Calculated properties

| Compound | Case | Method | Remark | Result |
|---|---|---|---|---|
| Si$_{0.5}$Ge$_{0.5}$(100)-(2×1) with one Cl per dimer atom | etch step (*GeCl)(*Si)2SiCl + Cl(g) → (*Si)2SiCl2 + *GeCl• (Cl• breaking the Si-Ge dimer bond, from the Si side), before the step the site Si has bonds of 2.05 (to Cl), 2.35 and 2.36 (to Si) and 2.47 Å (to Ge), 1.22 nm² slab cell | HSE06-D3(BJ)//r²SCAN+rVV10 | not checked against measurements; one random arrangement of the alloy; without the halogen atom's spin-orbit coupling | adsorption energy E$_{ads}$ prior to reaction, with negative values for exothermic adsorption -0.20 eV; reaction energy from the separated reactants to the product -1.87 eV |
| low-cristobalite SiO$_2$(101) carrying 4.9 single (Q³) SiOH groups per 100 Å² | reaction O-SiMe(NMe2)2* + NH3 → O-SiMe(NH2)(NMe2)* + HNMe2 (co-reactant's ligand exchange; following O-H* + SiMe(NMe2)3 → O-SiMe(NMe2)2* + HNMe2; the grafted Si is bonded to one O of the surface), simulation box cross-sectional area: 1.63 nm2 | HSE06-D3(BJ)//r²SCAN+rVV10 with a CCSD(T) cluster correction | not checked against measurements | binding energy of the reactant to the surface (negative if bound) -0.66 eV; ΔE$_{rxn}$ (separated reactants → separated products) 0.06 eV; E(adsorbed products before desorption) − E(separated reactants) -0.33 eV; ΔE$_{des}$ (gaseous product) 0.39 eV |
| Ge(110), with one F on each top Ge atom | etch step (*Ge)GeF3 + Br(g) → *Ge• + GeBrF3(g) (Br• breaking the last Ge-Ge back bond; once the site has reacted with 2 F2), 1.36 nm² cell | rev-vdW-DF2//r²SCAN+rVV10 | not checked against measurements; without the halogen atom's spin-orbit coupling | adsorption energy E$_{ads}$ prior to reaction, with negative values for exothermic adsorption -0.16 eV |
| β-Si3N4(0001) with 6.0 NH2 and 6.0 NH per nm² | etch step (*N)2Si(OH)2 + HF(g) → (*N)SiF(OH)2 + *NH (HF breaking the Si-N back bond; once the site has reacted with 1 H2O; the site also has a dative bond to *NH2), 1.50 nm² cell | rev-vdW-DF2//r²SCAN+rVV10 | not checked against measurements | adsorption energy ΔE$_{ads}$ of the unreacted species (more negative = more strongly bound) -0.81 eV |
| Si(111) with every top Si atom bearing a single H | etch step Cl2(g) → Cl (on a further Si) + Cl (on its neighbour Si), with the surface's Si-Si and Si-Si parted, and Si-H formed (the first reaction of Cl2 near the Si-Si back bond of (*Si)3SiH), periodic surface cell, 1.15 nm² in area | HSE06-D3(BJ)//r²SCAN+rVV10 | not checked against measurements | adsorption energy E$_{ads}$ prior to reaction, with negative values for exothermic adsorption -0.24 eV; reaction energy from the separated reactants to the product -1.01 eV |
| otherwise clean GaN(10-10) | reaction H2(g) + C2H5* → H* + C2H6(g) (exchange with a surface group; the molecule's H atom bonds to the surface group's C atom, and the rest of the molecule stays on the surface) at a surface Ga atom, a neighbouring N bears H, 1.32 nm² cell | rev-vdW-DF2//r²SCAN+rVV10 | not checked against measurements | E$_{ads}$ of the unreacted molecule (negative = bound) -0.11 eV; ΔE$_{rxn}$ from the separated reactants to the separated products 0.43 eV; energy of reaction from isolated reactants to adsorbed products, before any product desorbs 0.07 eV; energy required to desorb the gaseous product 0.37 eV |
| GaF3(01-12) at its fivefold site | ligand transfer F* + HCOOH → HCOO* + HF, which hands HCOO to a top Ga atom (originally bonded to 5 F), 2.01 nm² cell | RPBE//r²SCAN+rVV10 | not checked against measurements | adsorption energy E$_{ads}$ prior to reaction, with negative values for exothermic adsorption -0.90 eV; ΔE$_{rxn}$ (separated reactants → separated products) -0.44 eV; energy of reaction from the isolated reactants to the adsorbed products, without desorption -1.15 eV; E$_{des}$(product) 0.71 eV |
| unpassivated GaAs(110) surface | reaction TiCl4 → TiCl3* + Cl* (dissociative adsorption), slab model with a 1.35 nm² lateral cell | RPBE//r²SCAN+rVV10 | not checked against measurements | E$_{ads}$ of the unreacted molecule (negative = bound) 0.43 eV; reaction energy relative to the separated reactants 0.36 eV |
| bare Re(0001) | reaction NH3 → NH2* + H* (dissociative adsorption), 1.05 nm² cell | rev-vdW-DF2//r²SCAN+rVV10 | not checked against measurements | E$_{ads}$ of the unreacted molecule (negative = bound) -1.10 eV; reaction energy relative to the separated reactants -1.39 eV; E$_{rxn}$ at the most stable site found (product vs. separated reactants) -1.47 eV |